Calculated properties

crystal, space group, system, theory, remark, result
"monoclinic HfO2(010) slab contacted on both sides by TiN(001), with a surplus of 7.5 O atoms nm⁻²", -, added O atom (bonded to 6 Ti at 2.15 to 2.48 Å; 4.4 Å into the electrode from the electrode's outer plane) at O on N's site (4.4 Å into the electrode from the electrode's outer plane) in a stack, PBEsol ΔSCF on r²SCAN geometries, atoms' shifts narrowly missed their lab check; one small model of the interface; the shift's zero is unsure by a few tenths of an eV; includes this model's interface dipole, "O 1s binding energy shift referenced to the average in defect-free monoclinic HfO2(010) at 3–5.5 Å from the metal 0.21 eV; O 1s binding energy shift due to initial-state effects, taking as reference the mean line 3 to 5.5 Å from the metal in the defect-free monoclinic HfO2(010) film 1.19 eV; O 1s core-level shift due to final-state effects, taking as reference the mean line 3 to 5.5 Å from the metal in the defect-free monoclinic HfO2(010) film -0.98 eV"
wurtzite AlN, #186, "nearest-neighbor Mg_Al–Be_Al pair, charge 0, spin 1, about C1 symmetry, nucleus: Al with 4 N at 1.87 to 1.92 Å, 3.79 Å from the atom with the most spin", DD-PBE0 on HSE06 geometries, -, e²qQ/h of ²⁷Al 5.48 MHz; spin-up minus spin-down electron count in the atom's Voronoi cell 0.001 electrons
gas-phase complex formed between YCl3 and HN(CH3)2 before protolysis releases HCl and leaves Y(N(CH3)2)Cl2, -, spin singlet, r²SCAN-D4//ωB97X-D3(BJ), not checked against measurements, "H(298 K) − ΣH(free reactants, 298 K) -160.9 kJ/mol"
Pd, #225, "stretched along [100], otherwise unconstrained", r²SCAN, "a lower, probably false magnetic state was set aside", strain energy at 1% tensile strain 0.3 meV atom⁻¹; strain energy at 2.5% tensile strain 2.0 meV atom⁻¹; strain energy at 5% tensile strain 8.1 meV atom⁻¹
NiSi(010) slab with one Rh atom substituted at the Si site 3.3 Å below its Ni/Si-terminated surface, -, "shortest axis b, longest axis c", r²SCAN+rVV10 on rescaled rev-vdW-DF2 geometries, the same calculation in rev-vdW-DF2 missed its lab check on pure metals, Rh_Si defect formation energy with chemical potentials from solid Rh and solid Si 1.06 eV; segregation energy relative to the equivalent site 5.0 Å below the surface (negative if this site is favored) -0.96 eV
"Si0.5Ge0.5(100)-(2×1), with one H on each dimer atom, then modified (added HF: 3.3 per nm²)", -, "recoil ejection of SiHF from the surface, kick along the outward normal to the group SiHF as a whole, which has 2 Si-Ge bonds to the surface and whose Si lies 3.13 Å below the highest atom, 1.22 nm² cell at 0 K, one trajectory after a recoil of 5.479 eV", r²SCAN molecular dynamics, -, force on the SiHF group directed back towards the surface at 11.8 fs 2.81 eV/Å; force on the SiHF group directed back towards the surface at 23.8 fs 3.20 eV/Å; force on the SiHF group directed back towards the surface at 40.3 fs 2.82 eV/Å; force on the SiHF group directed back towards the surface at 65.8 fs 1.10 eV/Å; force on the SiHF group directed back towards the surface at 106.3 fs 0.07 eV/Å; force on the SiHF group directed back towards the surface at 154.28 fs 0.20 eV/Å
the transition state of the gas-phase oxidative addition Ir(MeCp) + H2S → IrH(MeCp)(SH), -, singlet path, ωB97X-D3(BJ), -, absolute value of the imaginary frequency 188 1/cm; net Hirshfeld charge on the first reactant moiety -0.15 e
sinoite (Si2N2O), -, "nearest-neighbor P_Si–F_O pair, charge -1, spin 1/2, about C1 symmetry, nucleus: Si with 1 O at 1.64 Å and 3 N at 1.66 to 1.76 Å, 3.42 Å from the atom with the most spin, mean of 2 alike", HSE06, this charge is never the stable one, spin-up minus spin-down electron count in the atom's Voronoi cell 0.018 electrons; atomic s spin population ρ_s (PAW sphere) 0.003 electrons; N_p↑ − N_p↓ in the atom's PAW sphere 0.007 electrons; integrated d spin density inside the atomic PAW sphere 0.004 electrons
uncovered (110) face of tantalum, -, "Cl atom (bonded to 3 Ta of the surface) of reacted AlMe2Cl (split into C2H5Al (on Ta), H (on Ta) and Cl (on Ta)), surface concentration Γ = 0.81 nm⁻²", r²SCAN ΔSCF on r²SCAN+rVV10 geometries, "its lab check passed, but had no case like this; other products may be lower", "Cl 2p3/2 binding energy (referenced to the Fermi level, calibrated to one measured line) 199.74 eV"
4H-SiC(11-20) (rest of the surface covered with H), -, "reaction SiH3CH3(g) → SiH2CH3* + H* (dissociative adsorption; SiH2CH3 goes to the C atom and H to the Si atom) at two bonded surface atoms (bare Si and bare C), periodic cell with a 1.07 nm² cross section", r²SCAN+rVV10, so low a frequency is only rough, lower bound on the imaginary frequency of the transition state 131 1/cm
Y at an Ti site in a-Ti35Al15N50, -, averaged over sites, RPBE on r²SCAN geometries, not checked against measurements; a learned potential made the glass, E_sub (vs. bulk Y and bulk Ti) 0.07 eV
Ru(tmm)(CO)3 adsorbed on Al-terminated RuAl(100) precovered with 14.9 Al per nm², -, "1.61 nm² cell, tmm: trimethylenemethane", r²SCAN+rVV10//rev-vdW-DF2, the same calculation in rev-vdW-DF2 missed its lab check on clean surfaces; the surface itself rearranges; an adsorbed state may be short-lived; the layer is metastable, "surface binding energy of the adsorbate, E_b (negative if bound) -2.72 eV"
diffusion of the F interstitial or interstitialcy in bulk rock-salt TiN, -, -, RPBE, not checked against measurements, migration activation energy 0.94 eV
gas-phase reaction GeH4 + CH3SH → GeH3SCH3 + H2, -, -, transition-state theory with Eckart tunneling on ωB97M-V//ωB97X-D3(BJ), this method missed its lab check on rates, log10 of the fraction of collisions leading to reaction at 100 °C (high-pressure limit) -33.1; log10 of the fraction of collisions leading to reaction at 200 °C (high-pressure limit) -27.1; log10 of the fraction of collisions leading to reaction at 300 °C (high-pressure limit) -23.1; log10 of the fraction of collisions leading to reaction at 400 °C (high-pressure limit) -20.1
wurtzite GaN, P63mc, "Ca on Ga's site, charge +1, spin 1, about Cs symmetry, nucleus: Ga with 4 N at 1.93 to 1.95 Å, 3.4 Å from the atom with the most spin, mean of 2 alike", r²SCAN on HSE06 geometries, the isotropic part lacks core polarization; in a test radical the isotropic part was over 25% off the all-electron value, isotropic hyperfine parameter a(⁶⁹Ga) -10.9 MHz; Ga-69 dipolar hyperfine constant A_dip (A∥ = A_iso + 2A_dip) 0.31 MHz
ordered Hf0.5Zr0.5O2, #4, "Be_Zr, ordered alloy", DD-RSH-CAM, -, (3+/2+) defect level above the top of the valence band 1.72 eV; (3+/2+) defect level below the bottom of the conduction band 5.00 eV; (2+/2−) defect level above the top of the valence band 1.99 eV; (2+/2−) defect level below the bottom of the conduction band 4.73 eV
"zinc-blende ZnS(110) with 1 ML of H2S (one per surface Zn), one-third dissociated into SH and H", -, "band of the S-H stretch of weakly hydrogen-bonded SH2 bonded to Zn (the 3rd highest in wavenumber of 4 such; one mode per cell), lateral cell size 1.2 nm²", r²SCAN+rVV10, not checked against measurements, IR intensity per cell with the field normal to the surface 27 km/mol
"bare CoSi2(111), ending in a Si-Co-Si trilayer", -, "ordered monolayer of the phosphonic acid C12H27O3P (R-PO(OH)2 → RPO3H* + ½ H2, R = dodecyl), 4.1 × 10¹⁴ molecules/cm², 2 per cell", rev-vdW-DF2, "a proton has passed between the heads, so the equation gives their average form; includes a rearrangement of the surface", tail gauche bond count 0 per cell; average number of bonds to the surface 2 per molecule; mean molecule–substrate oxygen–silicon bond distance 1.87 Å
normal Si–Si bond plus one extra F atom near the interface of SiO2 with Si0.75Ge0.25(001) pseudomorphically strained to Si, -, "z = 1.5 Å into Si0.75Ge0.25, with z = 0 at interface 1", TASK, one site in one model; the passivant doesn't stay bonded at the defect; the defect moves or rebonds away from this site; its depth differs with its charge; the same calculation in HSE06 missed its lab check, Fermi level position above the Si0.75Ge0.25 VBM where the stable charge state changes between 0 and -1 0.49 eV
cubic Y2O3, #206, "Fe_Y, charge 0, spin 5/2, on the Y site with 6 O at a mean 2.28 Å, about S6 symmetry, nucleus: O with 1 Fe at 2.13 Å and 3 Y at 2.27 to 2.32 Å, 2.13 Å from the atom with the most spin, mean of 6 alike", r²SCAN on HSE06 geometries, -, ¹⁷O C_Q -2.34 MHz; spin-up minus spin-down electron count in the atom's Voronoi cell 0.120 electrons
dissociation of adsorbed SiHCl3 into adsorbed SiHCl2 and adsorbed Cl on the Si-terminated (011) surface of PtSi (b < a < c setting) precovered with 15.8 Si per nm², -, simulation cell of 1.58 nm² in the surface plane, rev-vdW-DF2, this method missed its lab check on clean surfaces' barriers; the search may have missed a lower arrangement of the layer; the saddle is mainly another motion than the bond's breaking, forward activation barrier from the adsorbed reactant 0.48 eV; TS energy vs. gas-phase reactant 0.04 eV
monoclinic ZrO2, P21/c, "La on Zr's site next to Nb on Zr's site, in its lowest form at each charge", r²SCAN, not checked against measurements, "relaxation volume for q = -1, E_F at the VBM 11.2 Å³; relaxation volume at charge -1, Fermi level at the bottom of the conduction band 11.1 Å³"
gas-phase dissociative ionization e⁻ + MoO2(NH2)(iPr-amd) → MoO2(iPr-amd) + NH2⁺ + 2 e⁻, -, "iPr-amd: N,N'-diisopropylacetamidinato", PBE0-D3(BJ)//ωB97X-D3(BJ), not checked against measurements, 0 K thermochemical limit for the reaction 13.80 eV
a Si vacancy near the interface of HfO2/SiO2 on Si0.5Ge0.5(001) strained to Si, -, "7.4 Å into the Si0.5Ge0.5 from interface 1, the upper (001) face of Si0.5Ge0.5 against SiO2, at a site bonded to 4 Si", HSE06, one site in one model, "total spin magnetisation in charge state -1 1 μB; R_min(Si-Si) across the vacancy (charge -1) 2.83 Å; largest Hirshfeld atomic magnetic moment, on Si, in charge state -1 0.21 μB"
"the aqueous cleavage of the Si-C bond of Si(OH)3-C6H5 (a cluster model of a low-k film, as made or after a plasma) by water", -, "3 further explicit waters, in pure water, direct path with no adduct", ωB97M-V/C-PCM//B3LYP-D4, this method missed its lab check; the change with temperature is unreliable, log10 of the Eyring rate constant per bond (s⁻¹) in pure water at 80 °C -14.0; log10 of the Eyring rate constant per bond (s⁻¹) in pure water at 160 °C -10.8
gaseous GeMe2Cl, -, name: chlorodimethylgermanium, binary-encounter-Bethe (BEB) theory on G0W0 levels//ωB97X-D3(BJ), not checked against measurements, Maxwellian EII rate coefficient at kT_e = 2 eV 4.6e-16 m³/s; Maxwellian EII rate coefficient at kT_e = 3 eV 3.4e-15 m³/s; Maxwellian EII rate coefficient at kT_e = 5 eV 2.1e-14 m³/s; Maxwellian EII rate coefficient at kT_e = 10 eV 1e-13 m³/s
monoclinic HfO2, #14, "nearest-neighbor Ta_Hf–S_O pair, lowest-energy configuration for each charge state", r²SCAN, not checked against measurements, "relaxation volume for q = -1, E_F at the VBM 5.2 Å³; relaxation volume at charge -1, Fermi level at the bottom of the conduction band 4.4 Å³"
ligand exchange between Ir(CH2CHCH2)(CO)3 and SiH3N(CH3)2 to give Ir(N(CH3)2)(CO)3 and SiH3CH2CHCH2 in the gas phase, -, -, ωB97X-D3(BJ), -, entropy of reaction at 298 K and 1 bar 16.5 J/(mol K); change in zero-point energy on reaction -2.1 kJ/mol
a single Ni adatom at a B step (with a triangular microfacet) of Hf(0001), -, -, RPBE, the same calculation in r2SCAN+rVV10 missed its lab check on barriers; the program warned about an electronic state, "step-edge diffusion barrier (hopping along the step's foot) 0.127 eV; downhill hopping barrier across the step, from the upper edge 1.278 eV; ESB for a descending hop (descent transition state relative to terrace transition state) 1.014 eV"
gas-phase adduct of Rh(NH2)Cl2 with NH3 preceding protonolysis to Rh(NH2)2Cl and HCl, -, spin multiplicity 3, PBE0-D3(BJ)//ωB97X-D3(BJ), not checked against measurements, "H(298 K) − ΣH(free reactants, 298 K) -155.5 kJ/mol"
"aqueous conversion of [In(C5H7O2)2(H2O)2]⁺ (octahedral, singlet, ligand bound by 4 carbonyl O) to [In(C5H7O2)2(H2O)3]⁺ (capped trigonal prismatic, singlet, ligand bound by 4 carbonyl O)", -, "balanced by liquid water; ligand, in any protonation state: acetylacetonate", ωB97M-V/SMD//B3LYP-D4 with no outer waters, not checked against measurements, Gibbs energy change under standard-state conditions at 25 °C 17.5 kJ/mol
2H-phase MoSe2 (P63/mmc) with 6.25% substitution of F for Se (dopant density 2.0×10²¹ cm⁻³), -, "bulk, supercell with neutral dopants, fixed undoped r2SCAN+rVV10 lattice, Wyckoff site symmetry m, spin-orbit coupling omitted", LAK on r²SCAN+rVV10 geometries, "not checked against measurements; another form is close in energy, and other methods may prefer it", "separation above the conduction band edge of the valley at 0.25 of the way from K to H, undoped host 0.172 eV; change on doping in the energy of the conduction valley at 0.25 of the way from K to H relative to the band edge -0.029 eV; E_VBM − E_v(K) in the undoped host 0.313 eV; change on doping in the depth of the valence valley at K below the valence band edge -0.002 eV"